1. Mg2CdAs2 (I41/acd), temperature: 300: Boltzmann equation in PET-MAD, on a structure that the potential relaxed and DFT didn't share of the lattice thermal conductivity that is tunnelling between modes at 300 K by the Boltzmann equation in a learned potential 23.39 %, share of the heat-carrying phonons' scattering that is by four-phonon collisions at 300 K by the Boltzmann equation in a learned potential 5.7 %, free path beyond which half of the heat is carried at 300 K by the Boltzmann equation in a learned potential 60.3 nm, lattice thermal conductivity along a at 300 K by the Boltzmann equation in a learned potential 1.15 W/(m K), lattice thermal conductivity along b at 300 K by the Boltzmann equation in a learned potential 1.15 W/(m K), lattice thermal conductivity along c at 300 K by the Boltzmann equation in a learned potential 1.01 W/(m K)
2. MnCrF6 (P-1), temperature: 300: Boltzmann equation in PET-OMat, on a structure that the potential relaxed and DFT didn't share of the lattice thermal conductivity that is tunnelling between modes at 300 K by the Boltzmann equation in a learned potential 8.01 %, share of the heat-carrying phonons' scattering that is by four-phonon collisions at 300 K by the Boltzmann equation in a learned potential 8.3 %, free path beyond which half of the heat is carried at 300 K by the Boltzmann equation in a learned potential 13.2 nm, lattice thermal conductivity along a at 300 K by the Boltzmann equation in a learned potential 6.02 W/(m K), lattice thermal conductivity along b at 300 K by the Boltzmann equation in a learned potential 6.71 W/(m K), lattice thermal conductivity along c at 300 K by the Boltzmann equation in a learned potential 5.37 W/(m K)
3. MgHf3TiTaCo5Sb6 (P3m1), temperature: 300: Boltzmann equation in PET-MAD, on a structure that the potential relaxed and DFT didn't share of the lattice thermal conductivity that is tunnelling between modes at 300 K by the Boltzmann equation in a learned potential 3.85 %, share of the heat-carrying phonons' scattering that is by four-phonon collisions at 300 K by the Boltzmann equation in a learned potential 4.0 %, free path beyond which half of the heat is carried at 300 K by the Boltzmann equation in a learned potential 40.8 nm, lattice thermal conductivity along a at 300 K by the Boltzmann equation in a learned potential 6.39 W/(m K), lattice thermal conductivity along b at 300 K by the Boltzmann equation in a learned potential 6.39 W/(m K), lattice thermal conductivity along c at 300 K by the Boltzmann equation in a learned potential 1.83 W/(m K)
4. RbBa3Ce3PaAs8 (R-3m), temperature: 300: Boltzmann equation in PET-OMat, on a structure that the potential relaxed and DFT didn't share of the lattice thermal conductivity that is tunnelling between modes at 300 K by the Boltzmann equation in a learned potential 4.86 %, share of the heat-carrying phonons' scattering that is by four-phonon collisions at 300 K by the Boltzmann equation in a learned potential 7.6 %, free path beyond which half of the heat is carried at 300 K by the Boltzmann equation in a learned potential 31.1 nm, lattice thermal conductivity along a at 300 K by the Boltzmann equation in a learned potential 3.21 W/(m K), lattice thermal conductivity along b at 300 K by the Boltzmann equation in a learned potential 3.21 W/(m K), lattice thermal conductivity along c at 300 K by the Boltzmann equation in a learned potential 4.41 W/(m K)
5. GaAs (F-43m), temperature: 300: Boltzmann equation in PET-MAD, on a structure that the potential relaxed and DFT didn't share of the lattice thermal conductivity that is tunnelling between modes at 300 K by the Boltzmann equation in a learned potential 0.55 %, share of the heat-carrying phonons' scattering that is by four-phonon collisions at 300 K by the Boltzmann equation in a learned potential 12.2 %, free path beyond which half of the heat is carried at 300 K by the Boltzmann equation in a learned potential 142.8 nm, lattice thermal conductivity along a at 300 K by the Boltzmann equation in a learned potential 36.52 W/(m K), lattice thermal conductivity along b at 300 K by the Boltzmann equation in a learned potential 36.52 W/(m K), lattice thermal conductivity along c at 300 K by the Boltzmann equation in a learned potential 36.52 W/(m K); vs experiment: thermal conductivity 0.455 W/(cm K), thermal conductivity 46 W/(m K) (typical value)
6. TlMn2O5 (Pbam), temperature: 300: Boltzmann equation in PET-OMat, on a structure that the potential relaxed and DFT didn't share of the lattice thermal conductivity that is tunnelling between modes at 300 K by the Boltzmann equation in a learned potential 16.95 %, share of the heat-carrying phonons' scattering that is by four-phonon collisions at 300 K by the Boltzmann equation in a learned potential 9.5 %, free path beyond which half of the heat is carried at 300 K by the Boltzmann equation in a learned potential 7.8 nm, lattice thermal conductivity along a at 300 K by the Boltzmann equation in a learned potential 2.09 W/(m K), lattice thermal conductivity along b at 300 K by the Boltzmann equation in a learned potential 2.42 W/(m K), lattice thermal conductivity along c at 300 K by the Boltzmann equation in a learned potential 3.52 W/(m K)
7. PdV4O9 (P4/n), temperature: 300: Boltzmann equation in PET-OMat, on a structure that the potential relaxed and DFT didn't share of the lattice thermal conductivity that is tunnelling between modes at 300 K by the Boltzmann equation in a learned potential 10.73 %, share of the heat-carrying phonons' scattering that is by four-phonon collisions at 300 K by the Boltzmann equation in a learned potential 8.9 %, free path beyond which half of the heat is carried at 300 K by the Boltzmann equation in a learned potential 10.4 nm, lattice thermal conductivity along a at 300 K by the Boltzmann equation in a learned potential 6.83 W/(m K), lattice thermal conductivity along b at 300 K by the Boltzmann equation in a learned potential 6.83 W/(m K), lattice thermal conductivity along c at 300 K by the Boltzmann equation in a learned potential 11.14 W/(m K)
8. Ba6Sr3Pb3Cu6Sn6Sb2S32 (R3), temperature: 300: Boltzmann equation in PET-MAD, on a structure that the potential relaxed and DFT didn't share of the lattice thermal conductivity that is tunnelling between modes at 300 K by the Boltzmann equation in a learned potential 49.33 %, share of the heat-carrying phonons' scattering that is by four-phonon collisions at 300 K by the Boltzmann equation in a learned potential 15.1 %, free path beyond which half of the heat is carried at 300 K by the Boltzmann equation in a learned potential 20.6 nm, lattice thermal conductivity along a at 300 K by the Boltzmann equation in a learned potential 0.42 W/(m K), lattice thermal conductivity along b at 300 K by the Boltzmann equation in a learned potential 0.42 W/(m K), lattice thermal conductivity along c at 300 K by the Boltzmann equation in a learned potential 0.41 W/(m K)